Simulation summary

MACE-MPA-0+D3(BJ) (machine-learned potential) predicts that Ca3BeN2O (P4/mmm) has a C44 of 38.09 GPa, a VRH Poisson's ratio of 0.262, a longitudinal acoustic velocity (polycrystalline average) of 7.835 km s⁻¹, a polycrystalline transverse sound velocity of 4.450 km s⁻¹ and a Θ_D (elastic) of 609.5 K.
DFT (PBEsol) gives Ti3NbCN3 (R3m) a resistivity ρ at 300 K of 21.6 μΩ-cm.
DFT (PBEsol) predicts that ScRhCuZn (F-43m) (remark: without LO-TO splitting) has a highest optical phonon frequency at Γ of 251 cm⁻¹.
vdW-DF3-opt2 gives InGaTe (P3m1) (+1% uniaxial strain along [0001]) a mean atomic volume of 28.0 A^3/atom.
PET-OMat-S (machine-learned potential) gives C15b CaMgNi4 a mean atomic volume of 14.3 A^3/atom.
LAK predicts that AlPdNiIn (F-43m) has a mean atomic volume of 15.6 A^3/atom.
DFT (PBEsol) gives intermetallic TiCu4Al (Cmmm) a mean atomic volume of 12.5 A^3/atom.
SCAN+rVV10 predicts that ordered Sc0.5In0.25Ga0.25N (R3m) has a mean atomic volume of 11.1 A^3/atom.
PET-OMAD-S (machine-learned potential) predicts that strontium calcium magnesium nitride (SrCa2Mg6N6) (P-31m) has a bulk modulus B of 106 GPa.
PET-OMat-S (machine-learned potential) gives Ba2CuAu (R3m) (remark: without LO-TO splitting) a highest optical phonon frequency at Γ of 135 cm⁻¹.
DFT-LDA predicts that NaLiSrSiO4 (I-4) (-3% biaxial strain parallel to (001), zero out-of-plane strain) has a mean electronic dielectric constant ε_∞ of 3.034, a directionally averaged long-wavelength refractive index of 1.742 and a linear birefringence (e-ray index minus o-ray index) of 0.024.
B1WC predicts that AgAlS2 (silver aluminium sulfide) (P3m1) has a theoretical band-gap energy of 2.80 eV. As measured, AgAlS2 (chalcopyrite, I-42d) has a band gap of 3.13 eV.
r2SCAN+D3(BJ) predicts that copper tin sulfide (Cu3Sn2S2) (R-3m) has a near-Fermi-level density of states (DOS, window half-width ≈ 0.2 eV) of 0.418 states/eV per atom.
r2SCAN+D4 predicts that KNaCu2Se2 (P-3m1) has an average electron effective mass of 0.10 m_0.
SG4 predicts that SrB2C2 (I4/mcm) (remark: doubtful: the gap is so narrow that the bands may be inverted) has a directional harmonic mean hole mass ⟨1/m_h*⟩⁻¹ of 0.502 m_0.
r2SCAN meta-GGA gives strontium zinc aluminum germanide (SrZn2AlGe) (I4mm) a theoretical band-gap energy of 0.00 eV.